scalar-relativistic r2SCAN predicts that an isolated pair of neutral Os and Hg atoms (lowest electronic state found, head-on collision, by centre-of-mass energy) (remark: not checked against measurements; lacks spin-orbit coupling, which matters here) has a distance of closest approach (at 1 eV) of 2.219 Å, a distance of closest approach (at 3 eV) of 2.062 Å, a distance of closest approach (at 10 eV) of 1.822 Å, a distance of closest approach (at 30 eV) of 1.566 Å and a distance of closest approach (at 100 eV) of 1.275 Å.